DFT results

With r²SCAN, we obtain for PdPb₂/3C-SiC (001) an interfacial energy γ of 1.05 J/m^2. With r²SCAN, we obtain for Mo3Si on BeTe(001) an interfacial energy γ of 1.69 J/m^2. With r²SCAN, we obtain for HfRh on InP(110) an interfacial energy γ of 0.17 J/m^2. With r²SCAN, we obtain for TaB₂/β-Ga₂O₃ (2̄01) an interfacial energy γ of 0.64 J/m^2. With r²SCAN, we obtain for ErBi on Si(001) an interfacial energy γ of 0.80 J/m^2. With r²SCAN, we obtain for Na/Ge (111) an interfacial energy γ of -0.20 J/m^2. Calculations on Ni2P on GaN(000-1) with r²SCAN yield an interfacial energy γ of 1.06 J/m^2. Calculations on ZrW₂/ZnO (101̄0) with r²SCAN yield an interfacial energy γ of -1.94 J/m^2. With r²SCAN, we obtain for GdSi/3C-SiC (001) an interfacial energy γ of 1.95 J/m^2. Calculations on LaPb₃/ZnO (101̄0) with r²SCAN yield an interfacial energy γ of -1.48 J/m^2. Calculations on Pt₃Ga/4H-SiC (0001) with r²SCAN yield an interfacial energy γ of 0.33 J/m^2. Calculations on LaZn₅/6H-SiC (0001) with r²SCAN yield an interfacial energy γ of 1.72 J/m^2. Calculations on Nb2Se3 on Si(001) with r²SCAN yield an interfacial energy γ of 2.84 J/m^2. Calculations on LaZn₅/Si (001) with r²SCAN yield an interfacial energy γ of 0.72 J/m^2. With r²SCAN, we obtain for Hf₅Si₃/Si (110), with segregated W an interfacial energy γ of 0.68 J/m^2. Calculations on HfGa₃/In₂AsP (001) with r²SCAN yield an interfacial energy γ of 0.49 J/m^2.